r²SCAN run on trigonal Zr3TiSb2P2 (P3m1, trigonal) finished: interband ε2 at 0.5 eV = 57, interband ε2 at 0.75 eV = 42, interband ε2 at 1 eV = 34, interband ε2 at 1.25 eV = 27, interband ε2 at 1.5 eV = 21, interband ε2 at 2 eV = 17
r²SCAN run on monoclinic Cu2Si (Cm, monoclinic) finished: interband ε2 at 3 eV = 13, interband ε2 at 5 eV = 7.6
r²SCAN run on monoclinic HfZr2NbN4 (P2/m, monoclinic) finished: interband ε2 at 0.5 eV = 75, interband ε2 at 0.75 eV = 59, interband ε2 at 1 eV = 42, interband ε2 at 1.25 eV = 19, interband ε2 at 1.5 eV = 11, interband ε2 at 2 eV = 4.8
r²SCAN run on Ca2Pt2InGa3 (Cm) finished: interband ε2 at 0.5 eV = 44, interband ε2 at 0.75 eV = 29, interband ε2 at 1 eV = 28, interband ε2 at 1.25 eV = 23, interband ε2 at 1.5 eV = 20, interband ε2 at 2 eV = 15
r²SCAN run on tetragonal BaAu2 (I41/amd, tetragonal) finished: interband ε2 at 0.5 eV = 11, interband ε2 at 0.75 eV = 21, interband ε2 at 1 eV = 19, interband ε2 at 1.25 eV = 16, interband ε2 at 1.5 eV = 13, interband ε2 at 2 eV = 16
r²SCAN run on tetragonal YAu4Al8Si (I4/mmm, tetragonal) finished: interband ε2 at 3 eV = 18, interband ε2 at 5 eV = 7.3
r²SCAN run on TaNbAu2 (Cmm2) finished: interband ε2 at 3 eV = 16, interband ε2 at 5 eV = 11
r²SCAN run on Pd8In2Ga (Immm) finished: interband ε2 at 3 eV = 9.3, interband ε2 at 5 eV = 5.0
r²SCAN run on rhombohedral Sc4MgZnAl2 (R-3m, rhombohedral) finished: interband ε2 at 0.5 eV = 29, interband ε2 at 0.75 eV = 18, interband ε2 at 1 eV = 15, interband ε2 at 1.25 eV = 23, interband ε2 at 1.5 eV = 33, interband ε2 at 2 eV = 23
r²SCAN run on cubic MnCuAuGa (F-43m, cubic) finished: interband ε2 at 3 eV = 13, interband ε2 at 5 eV = 8.7
r²SCAN run on cubic MnIrCuGa (F-43m, cubic) finished: interband ε2 at 0.5 eV = 34, interband ε2 at 0.75 eV = 35, interband ε2 at 1 eV = 29, interband ε2 at 1.25 eV = 33, interband ε2 at 1.5 eV = 29, interband ε2 at 2 eV = 19
r²SCAN run on WRuRhPt (Pmmm) finished: interband ε2 at 0.5 eV = 48, interband ε2 at 0.75 eV = 52, interband ε2 at 1 eV = 59, interband ε2 at 1.25 eV = 65, interband ε2 at 1.5 eV = 51, interband ε2 at 2 eV = 47